{"formula": "orthorhombic YNi₄Sn", "sg": "Cmmm, no. 65", "xc": "DFT (PBEsol)", "near-Fermi-level density of states (DOS, window half-width ≈ 0.2 eV) [states/eV per atom]": 0.766, "Hill shear modulus [GPa]": 67.68, "aggregate Young's modulus Y (VRH) [GPa]": 176.6, "VRH Poisson's ratio": 0.305, "longitudinal sound velocity vl (polycrystalline) [km/s]": 5.391, "isotropic aggregate VS [km/s]": 2.856}
{"formula": "rhombohedral PdNi₂Ge₄", "sg": "R-3m, no. 166", "case": "+3% biaxial strain parallel to (0001)", "xc": "DFT (r2SCAN)", "near-Fermi-level density of states (DOS, window half-width ≈ 0.2 eV) [states/eV per atom]": 0.331, "E_strain [meV atom⁻¹]": 21.38, "direction-averaged in-plane stress σip (positive for tension) [GPa]": 7.112}
{"formula": "rhombohedral Zr₂InC", "sg": "R3m, no. 160", "xc": "hybrid DFT (HSE06)", "near-Fermi-level density of states (DOS, window half-width ≈ 0.2 eV) [states/eV per atom]": 0.210, "average band velocity magnitude at EF [10⁵ m/s]": 6.767}
{"formula": "hexagonal TiWGe", "sg": "P-62m, no. 189", "xc": "DFT (r2SCAN)", "near-Fermi-level density of states (DOS, window half-width ≈ 0.2 eV) [states/eV per atom]": 0.752}
{"formula": "MgCdSSe", "sg": "P4/mmm", "xc": "WC", "near-Fermi-level density of states (DOS, window half-width ≈ 0.2 eV) [states/eV per atom]": 0.107}
{"formula": "tetragonal LuRuIn₅", "sg": "P4/mmm, no. 123", "xc": "DFT (r2SCAN)", "near-Fermi-level density of states (DOS, window half-width ≈ 0.2 eV) [states/eV per atom]": 0.381}
{"formula": "hexagonal WTiRh₆", "sg": "P-6m2, no. 187", "xc": "r²SCAN+SOC", "near-Fermi-level density of states (DOS, window half-width ≈ 0.2 eV) [states/eV per atom]": 0.668}
{"formula": "monoclinic Be₂Pb₂BiSb₃", "sg": "C2, no. 5", "xc": "rev-vdW-DF2", "near-Fermi-level density of states (DOS, window half-width ≈ 0.2 eV) [states/eV per atom]": 0.160}
{"formula": "monoclinic RhCuTe₄", "sg": "P2/m, no. 10", "xc": "hybrid DFT (HSE06)", "near-Fermi-level density of states (DOS, window half-width ≈ 0.2 eV) [states/eV per atom]": 0.224, "Hill shear modulus [GPa]": 27.53, "aggregate Young's modulus Y (VRH) [GPa]": 66.08, "VRH Poisson's ratio": 0.200, "longitudinal sound velocity vl (polycrystalline) [km/s]": 3.162, "isotropic aggregate VS [km/s]": 1.935}
{"formula": "SnGe", "sg": "P63mc", "case": "+0.5% uniaxial strain along [0001]", "xc": "PBEsol+SOC", "near-Fermi-level density of states (DOS, window half-width ≈ 0.2 eV) [states/eV per atom]": 0.046}
{"formula": "CuPd2In", "sg": "Fm-3m", "case": "on the lattice of HfPd2In", "xc": "HISS", "near-Fermi-level density of states (DOS, window half-width ≈ 0.2 eV) [states/eV per atom]": 0.327, "average band velocity magnitude at EF [10⁵ m/s]": 10.32}
{"formula": "trigonal Ge₃Si₂C", "sg": "P3m1, no. 156", "case": "(11-20) biaxial strain, ε∥ = +2.4%, ε⊥ = 0", "xc": "DFT (r2SCAN)", "near-Fermi-level density of states (DOS, window half-width ≈ 0.2 eV) [states/eV per atom]": 0.064, "E_strain [meV atom⁻¹]": 15.05, "direction-averaged in-plane stress σip (positive for tension) [GPa]": 5.212}
{"formula": "trigonal Ga₃Sb₂", "sg": "P-3m1, no. 164", "xc": "hybrid DFT (HSE06)", "near-Fermi-level density of states (DOS, window half-width ≈ 0.2 eV) [states/eV per atom]": 0.318}
{"formula": "hexagonal TaRhP", "sg": "P-62m, no. 189", "xc": "DFT-LDA", "near-Fermi-level density of states (DOS, window half-width ≈ 0.2 eV) [states/eV per atom]": 0.535}
{"formula": "cubic tantalum carbide", "case": "(110) biaxial strain, ε∥ = +1.6%, ε⊥ = 0", "xc": "rev-vdW-DF2", "near-Fermi-level density of states (DOS, window half-width ≈ 0.2 eV) [states/eV per atom]": 0.323, "average band velocity magnitude at EF [10⁵ m/s]": 9.324, "E_strain [meV atom⁻¹]": 13.38, "direction-averaged in-plane stress σip (positive for tension) [GPa]": 11.75}
{"formula": "cubic Rh₃Al", "sg": "Pm-3m, no. 221", "case": "same cell size and shape as Rh₃Ga", "xc": "MS0", "near-Fermi-level density of states (DOS, window half-width ≈ 0.2 eV) [states/eV per atom]": 0.836, "average band velocity magnitude at EF [10⁵ m/s]": 3.614}
{"formula": "cubic Sc₂AlGa", "sg": "Fm-3m, no. 225", "xc": "WC", "near-Fermi-level density of states (DOS, window half-width ≈ 0.2 eV) [states/eV per atom]": 0.430, "average band velocity magnitude at EF [10⁵ m/s]": 3.109}
{"formula": "tetragonal Au₄Ag₂ZnCd", "sg": "I4/mmm, no. 139", "case": "uniaxial strain ∥ [110]: +3%", "xc": "SCAN+rVV10", "near-Fermi-level density of states (DOS, window half-width ≈ 0.2 eV) [states/eV per atom]": 0.280}
{"formula": "tetragonal Al₄NPAs₂", "sg": "P-42m, no. 111", "case": "+2% biaxial strain parallel to (001)", "xc": "DFT-LDA", "near-Fermi-level density of states (DOS, window half-width ≈ 0.2 eV) [states/eV per atom]": 0.035}
{"formula": "hexagonal CaCuSb", "sg": "P6₃/mmc, no. 194", "case": "same cell size and shape as CaCuAs", "xc": "DFT (r2SCAN)", "near-Fermi-level density of states (DOS, window half-width ≈ 0.2 eV) [states/eV per atom]": 0.197}
{"formula": "cubic FeCoAl₂", "sg": "Fm-3m, no. 225", "case": "pressure: 15 GPa", "xc": "DFT-LDA", "near-Fermi-level density of states (DOS, window half-width ≈ 0.2 eV) [states/eV per atom]": 0.823, "average band velocity magnitude at EF [10⁵ m/s]": 3.131}
{"formula": "orthorhombic Y₂Pt₂Ag", "sg": "Immm, no. 71", "xc": "DFT (r2SCAN)", "near-Fermi-level density of states (DOS, window half-width ≈ 0.2 eV) [states/eV per atom]": 0.493, "direction-averaged ωp [eV]": 3.425, "orientation-averaged ρλ product [10⁻¹⁶ Ω m²]": 21.31}
{"formula": "rhombohedral LaCuO₃", "case": "-1.5% biaxial strain parallel to (10-10)", "xc": "TM", "near-Fermi-level density of states (DOS, window half-width ≈ 0.2 eV) [states/eV per atom]": 0.265}
{"formula": "Cu2Si", "sg": "P-62m", "xc": "r²SCAN+rVV10", "near-Fermi-level density of states (DOS, window half-width ≈ 0.2 eV) [states/eV per atom]": 0.221}